DFT results

Formula, Case, Functional, Remark, Highest harmonic wavenumber of H [cm⁻¹], H Bader charge [e]
interstitial H in amorphous InGaZnO4 (cooled at 3 K/ps), "charge -1, with H bonded to Zn at 1.76 Å, In at 1.98 Å, Zn at 2.12 Å, and 2.52 Å from the nearest O", r2SCAN, a learned potential made the glass; this method's wavenumbers just missed their lab check, 1223, -0.46
single hydrogen atom at an oxygen vacancy site in a-Ga2O3, "charge +1, with H bonded to Ga at 1.62 Å, Ga at 1.92 Å, and 2.38 Å from the nearest O", r2SCAN, a learned potential made the glass; this method's wavenumbers just missed their lab check, 1666, -0.46